First-principles data

an N vacancy with added 2 H near the interface of Al2SiO5 on GaN(0001), 1.5 Å into the GaN from interface 1, the Ga face, (0001), of GaN against Al2SiO5 by TASK (remark: one site in one model; a metastable level in HSE06; the passivant doesn't stay bonded at the defect; the defect moves or rebonds away from this site; includes a wider rearrangement of the stack; an unsure charge correction; the same calculation in HSE06 missed its lab check) → (+5/+4) charge transition level above the VBM of GaN 1.52 eV
wurtzite GaN in P63mc, Be on Ga's site next to a vacancy of Ga, net spin 3 μB at charge -1 and 2 μB at charge -2, in a metastable form at charge -2 by r2SCAN + one-dimensional multiphonon theory with HSE06 coupling (remark: the spin is unsure; from an extrapolated curve; such values missed their lab check badly, and real capture can be far faster) → direct MPE electron capture cross section at 300 K (initial charge -1) 5.9e-24 cm²
gas-phase dissociative ionization e⁻ + MnCp(CO)(NH3) → MnCp(NH3) + CO⁺ + 2 e⁻ by ωB97M-V//ωB97X-D3(BJ) (remark: not checked against measurements; a ground state's spin is unsure) → thermochemical threshold Eth(0 K) 14.83 eV
niobium diboride in P6/mmm, Au diffusion by exchange with a vacancy, substitutional on the Nb site, paired with V_Nb by DFT (r2SCAN) (remark: not checked against measurements; the ideal crystal is unstable in this method; activation energies built on it missed their lab check) → migration barrier within the (001) plane 5.61 eV, upper-bound activation energy for migration in three dimensions 7.96 eV, energy of the highest solute–vacancy exchange transition state above the lowest-energy solute–vacancy pair 5.61 eV
cubic zinc monosulfide, Mn_i center by DFT (r2SCAN) → net atomic charge of Mn from Bader analysis, defect charge state +2 1.15 e, net atomic charge of Mn from Bader analysis, defect charge state +1 0.88 e, net atomic charge of Mn from Bader analysis, defect charge state 0 0.56 e
w-Al0.67Sc0.33N with 4.17% As on the anion sublattice, 0 GPa, one Al32Sc16N46As2 quasirandom supercell, spatially uniform +P to −P switching through P6_3/mmc by DFT (LDA) (remark: the same calculation in r2SCAN+rVV10 missed its lab check; real films switch at far lower fields) → intrinsic coercive field from the maximum slope of the switching path, forward 25.7 MV/cm, intrinsic switching field from the maximum slope of the energy path, backward 26.2 MV/cm
low-density a-InGaZnO4 model with ρ = 4.75 g·cm⁻³, O atom (neighbours Ga at 1.81 Å (which has 4 O), Ga at 1.85 Å (4 O), Zn at 1.96 Å (4 O)), undefected host, quenched structure no. 5, broadening width 1 eV, energies corrected to reproduce the experimental peak in ZnO by r2SCAN with half a core hole (remark: such values missed their lab check; a learned potential made the glass) → O K-edge onset energy (σ = 0.25 Mb) 532.94 eV, center of gravity of the O K-edge absorption from 528 to 548 eV 539.29 eV, 1st peak energy in O K-XANES (of 2 peaks) 536.1 eV, energy of the 2nd of 2 peaks in the O K-edge XANES 538.0 eV
4H-carborundum, (Ga_Si + O_C) complex, 4H polytype, charge 0, spin 1/2, on the hexagonal site of Si and the quasi-cubic site of C, about C1 symmetry, nucleus: Si with 4 C at 1.88 to 1.90 Å, 2.88 Å from the atom with the most spin by hybrid DFT (HSE06) → Voronoi spin population of the atom 0.036 electrons, net s-electron spin within the atom's projector augmented-wave sphere 0.006 electrons, PAW-sphere p spin population of the atom 0.004 electrons, d-orbital spin population in the atom's PAW sphere 0.008 electrons
cubic scandium sesquioxide, N_O center, total spin moment of 1 μB in the +4 charge state and 2 μB in the +3 charge state, with a metastable structure in the +4 charge state by HISS (remark: may be a broken-symmetry spin state; one charge is never the lowest (negative U); an unsure charge correction) → offset ΔQ of the potential energy curve minima for charge states +4 and +3 2.28 amu^½ Å, max. atomic displacement, +4/+3 0.24 angstrom
single Mg_Ru defect on a site 3.9 Å under the stepped (10-15) surface of Ru by RPBE on rescaled rev-vdW-DF2 geometries (remark: the same calculation in rev-vdW-DF2 missed its lab check on pure metals) → reaction energy ΔE for host + Mg(s) → Mg-substituted host + Ru(s) 0.44 eV
[Sn(NO3)2(H2O)2] in water, roughly pentagonal pyramidal, singlet, ligand bound by 4 O; ligand, in any protonation state: nitrate by ωB97M-V/SMD//B3LYP-D4 with no outer waters → highest occupied orbital eigenvalue εH -10.234 eV, LUMO energy level (E_LUMO, potentially a diffuse state) 0.393 eV, continuum-model energy of solvation -121.6 kJ mol⁻¹, μ 12.07 D
conversion of adsorbed Rh(CH2CHCH2)(CO)2 and adsorbed oxygen into adsorbed Rh(CO)2 and adsorbed CH2CHCH2O on Rh(111) by harmonic transition-state theory on rev-vdW-DF2 (remark: this method missed its lab check on barriers; a ligand is bound by another atom than usual; the saddle is only one stage's, and another may be higher; DFT didn't follow the whole path) → log10 of the site-normalized backward rate constant in s⁻¹ at unit coverages, 300 °C 4.6
reaction Al(N(CH3)2)(CH3O)* → Al(CH3O)* + N(CH3)2* on Al-terminated D023-ZrAl3(110) by harmonic transition-state theory on rev-vdW-DF2 (remark: this method missed its lab check on barriers) → base-10 logarithm of the forward reaction rate constant in s⁻¹ at 200 °C 4.5, base-10 logarithm of the forward reaction rate constant in s⁻¹ at 300 °C 6.1, base-10 logarithm of the forward reaction rate constant in s⁻¹ at 400 °C 7.2, log10 of the site-normalized backward rate constant in s⁻¹ at unit coverages, 300 °C 6.4
transfer of CH3 from adsorbed Si(CH3)2(OC(CF3)(CHC(CF3)(O))) to the Cu(111) surface to leave adsorbed Si(CH3)(OC(CF3)(CHC(CF3)(O))) by RPBE//rev-vdW-DF2 (remark: not checked against measurements) → reaction energy with each species adsorbed separately 0.82 eV
(0001) face of bare titanium, ordered monolayer of the amine C8H19N (R-NH2 → RNH2*, R = octyl) by rev-vdW-DF2 (remark: this kind of calculation missed its lab check; r2SCAN+rVV10's magnetism here may be an artefact; at one density or more, without spin, though the layer may be magnetic) → molecular areal density of lowest energy per molecule (candidates 3.85, 4.49 and 5.39) 3.85 molecules/nm²
otherwise uncovered (110) surface of GaP, reaction C2H5* → C2H5(g) (desorption of a radical) at a surface Ga atom, next to an unterminated P atom, 1.25 nm² supercell by r2SCAN+rVV10 → initial-state length of the breaking Ga–C bond 1.97 angstrom
polar orthorhombic (Pca21) HfO2 with Y on 12.5% of the cation sites and W on 6.25% of the cation sites, stress-free, one quasi-random Hf26Y4W2O64 cell, single domain, axis 1 the long one and 3 along the polarization as counted from fluorite by DFT (r2SCAN) (remark: not checked against measurements) → piezoelectric tensor element e33 -1.57 C/m2, piezoelectric tensor element e31 -2.39 C/m2, piezoelectric tensor element e32 -1.61 C/m2, piezoelectric tensor element e15 -0.38 C/m2, piezoelectric tensor element e24 0.52 C/m2
Ge(111) with a single hydrogen atom chemisorbed on each first-layer germanium atom, etch step (*Ge)GeH2F + H2O(g) → *GeH + GeH2F(OH)(g) (H2O breaking the last Ge-Ge back bond), supercell cross-section 1.25 nm² by transition-state theory on r2SCAN+rVV10 (remark: this method missed its lab check on barriers) → log10 of the reaction rate per free site in s⁻¹ from the gas phase at 1 Torr and 25 °C -18.6, log10 of the reaction rate per free site in s⁻¹ from the gas phase at 1 Torr and 250 °C -9.7, log10 of the reaction rate per free site in s⁻¹ from the gas phase at 1 Torr and 600 °C -4.9, log10 k (k in s⁻¹, reaction from the adsorbed state, 25 °C) -13.3, log10 k (k in s⁻¹, reaction from the adsorbed state, 250 °C) -2.4, log10 k (k in s⁻¹, reaction from the adsorbed state, 600 °C) 3.4
gas-phase ligand exchange between In(C2H5)2(CH3) and Zn(C2H5)2 to form In(C2H5)3 and Zn(C2H5)(CH3) by CCSD(T)//ωB97X-D3(BJ) (remark: not checked against measurements) → heat of reaction ΔH at 298 K -3.7 kJ mol⁻¹
amorphous oxide with a metal composition of In:Ga:Zn = 5:1:6, O atom (bonded to 4 Zn; 2.83 Å from the defect) at interstitial H (charge -1; as a hydroxyl; nearest metals Zn at 2.3 Å, Zn at 2.4 Å, Zn at 2.5 Å, In at 2.5 Å and Zn at 2.8 Å) by HSE06 on r2SCAN geometries (remark: such values missed their lab check; a learned potential made the glass; it may ionize in a larger cell; metals trap two of the electrons, and in HSE06 such forms are almost never as stable as charge +1; the sign means little, as η is near 1) → ¹⁷O quadrupole coupling constant (C_Q) -2.00 MHz
nitrogen-vacancy–hydrogen complex near the interface of Si3N4-capped polar Al0.25Ga0.75N, within Al0.25Ga0.75N at 1.4 Å from interface 1, formed by Si3N4 and the metal-polar (0001) surface of Al0.25Ga0.75N by DFT (r2SCAN) (remark: one site in one model; not checked against measurements) → energy gained by moving H from an interstitial site 5.8 Å into Al0.25Ga0.75N to the bound site, EF at the conduction-band edge of Al0.25Ga0.75N 1.34 eV
diamond cubic elemental silicon in Fd-3m, (S_Si + N_i) complex, charge 0, spin 1/2, about Cs symmetry, nucleus: Si with 1 S at 2.30 Å and 3 Si at 2.34 to 2.35 Å, 3.9 Å from the atom with the most spin by PBEsol on HSE06 geometries (remark: the cell is far too small for this state; the isotropic part lacks core polarization) → A_iso(²⁹Si) -12.9 MHz, ²⁹Si anisotropic HFCC A_aniso (A∥ = A_iso + 2A_aniso) -5.15 MHz
the reaction Ni(iPr-dad)2* → Ni(CH3CH(CH3)NCHCHNC(CH3)CH3)(iPr-dad)* + H* on Al-terminated Ni2Al3(10-11), iPr-dad: 1,4-diisopropyl-1,4-diazabutadiene by rev-vdW-DF2 (remark: this method missed its lab check; a reactant or product has no intact minimum) → forward activation barrier from the adsorbed reactant 1.04 eV, transition-state energy relative to the gas-phase reactant -1.50 eV
single rhodium atom in place of Si in the top plane of the Mo/Si-terminated tetragonal MoSi2 (110) surface by RPBE on rescaled rev-vdW-DF2 geometries (remark: the same calculation in rev-vdW-DF2 missed its lab check on pure metals) → reaction energy ΔE for host + Rh(s) → Rh-substituted host + Si(s) -0.44 eV, ΔE_seg (this site minus the equivalent site at 4.5 Å depth) -2.86 eV